First-principles data

Q: What does DFT (r2SCAN) give for Ir substituting for Ru (site 2 of 2) in NbRu3 (space group I4/mmm) (1 in 24)?
A: The cell length a is 3.858 Å, the c-axis length is 7.830 Å, the average bond length at the dopant site (12 nearest neighbors) is 2.747 Å and the per-atom volume change ΔV/V$_0$ is 0.090 %.

Task: estimate the N12 result for PtCu$_6$ (space group R$\bar{3}$, no. 148) (remark: doubtful: it includes the strain energy of another functional's geometry).
Answer: formation energy per atom -0.08 eV atom⁻¹

Q: What does TM give for a neutral missing Al atom (next to 2 Al, 8 Cu and 1 Ni) in NiCu$_5$Al$_4$ (space group Cm, no. 8) (30-atom cell)?
A: The density of electronic states g(E) within roughly 0.4 eV on either side of the Fermi level is 0.349 states/eV per atom.

Q: What does DFT (r2SCAN) give for AgCuF$_6$ (space group R$\bar{3}$, no. 148)?
A: The formation energy per atom is -1.41 eV atom⁻¹.

Task: estimate the r2SCAN+D3(BJ) result for Nb$_2$TaMo$_2$W$_4$ (space group C2/m, no. 12).
Answer: density of electronic states g(E) within roughly 0.4 eV on either side of the Fermi level 0.461 states/eV per atom

Q: What does DFT (r2SCAN) give for the (100) Co$_3$PdNi$_3$ surface (space group I4mm, no. 107) (3.8 Å film)?
A: The density of electronic states g(E) within roughly 0.2 eV on either side of the Fermi level is 0.872 states/eV per atom, the spin polarization near E$_F$ is -69.37 % and the maximum site-projected spin moment is 2.245 μ_B.

Q: What does HISS+SOC give for a sheet of V$_2$Se (space group P4/nmm, no. 129) (2 layers)?
A: The vacuum work function is 4.14 eV.

Task: estimate the rSCAN result for Y$_2$Pd$_2$Ga$_3$ (space group C2/m, no. 12).
Answer: density of electronic states g(E) within roughly 0.4 eV on either side of the Fermi level 0.547 states/eV per atom

Task: estimate the WC result for S on the O site (next to 2 In and 1 Sc) in K$_2$ScInO$_4$ (space group P2/m, no. 10) (1 in 16).
Answer: theoretical largest energy gap near the Fermi level 2.679 eV and theoretical energy of the lowest unoccupied state relative to the highest occupied state 2.679 eV

Task: estimate the HSEsol result for the (110) Ag$_8$Zn$_2$Ga surface (space group C2/m, no. 12) (7.8 Å film).
Answer: density of electronic states g(E) within roughly 0.2 eV on either side of the Fermi level 0.242 states/eV per atom

Q: What does DFT-PBEsol give for Ti$_2$Rh$_2$CoCuAl$_2$ (space group P$\bar{4}$m2, no. 115)?
A: The density of electronic states g(E) within roughly 0.4 eV on either side of the Fermi level is 0.632 states/eV per atom, the spin polarization near E$_F$ is 15.98 % and the maximum site-projected spin moment is 0.956 μ_B.

Task: estimate the PBEsol+D3(BJ) result for BaPbF$_6$ (barium hexafluoroplumbate) (space group R$\bar{3}$, no. 148) (remark: doubtful).
Answer: direction-averaged hole mass m$_h$ (harmonic mean) 5.532 m0

Q: What does DFT-PBEsol give for In substituting for Al in Nb2WAlC2 (space group P63mc) (1 in 8)?
A: The density of electronic states g(E) within roughly 0.4 eV on either side of the Fermi level is 0.393 states/eV per atom.

Q: What does hybrid DFT (HSE06) give for the (11$\bar{2}$0) SrLaTeSe surface (space group R3m, no. 160) (4.4 Å film)?
A: The density of electronic states g(E) within roughly 0.2 eV on either side of the Fermi level is 0.678 states/eV per atom.

Q: What does DFT (r2SCAN) give for PtAg (space group R-3m)?
A: The formation energy per atom is -0.03 eV atom⁻¹.

Task: estimate the DFT-PBEsol result for the (010) GaAl$_3$N$_2$P$_2$ surface (space group Cm, no. 8) (6.9 Å film).
Answer: γ$_{surf}$ 0.46 J/m2

Q: What does hybrid DFT (HSE06) give for AlGeTe$_3$ (space group Cmc2$_1$, no. 36)?
A: The density of electronic states g(E) within roughly 0.2 eV on either side of the Fermi level is 0.346 states/eV per atom.

Q: What does DFT (r2SCAN) give for Ti3PtC2 (space group P63/mmc)?
A: The cell length a is 3.043 Å and the c-axis length is 18.16 Å.

Q: What does DD-RSH-CAM give for KLaHfZrO$_6$ (space group Cm, no. 8)?
A: The theoretical band gap is 6.89 eV.

Q: What does r2SCAN+D4 give for the (11$\bar{2}$0) In$_5$P$_3$As$_2$ surface (space group R$\bar{3}$m, no. 166) (7.8 Å film) (remark: doubtful)?
A: The density of electronic states g(E) within roughly 0.2 eV on either side of the Fermi level is 0.307 states/eV per atom.

Q: What does DFT (LDA) give for Cd substituting for Al (site 1 of 3) in GaAl3Sb4 (space group Cc) (1 in 12)?
A: The substitution energy E$_{sub}$ is 0.85 eV.

Q: What does PET-MAD-S 1.6 (machine-learned potential) give for the neutral Sb self-interstitial in In$_5$GaAs$_2$Sb$_4$ (space group Pm, no. 6) (24-atom cell, from the pure elements)?
A: The E$_{form}$ is 0.82 eV.

Q: What does PET-OMat-S (machine-learned potential) give for a neutral S-on-Se antisite (site 2 of 3) in Hf$_2$Ta$_2$S$_5$Se$_3$ (space group P3m1, no. 156) (36-atom cell, from the pure elements) (remark: doubtful: it includes the strain energy of another functional's geometry)?
A: The E$_{form}$ is -0.49 eV.

Task: estimate the mBEEF result for YCo$_2$Zn (space group R3m, no. 160).
Answer: net spin moment 0.68 μB/atom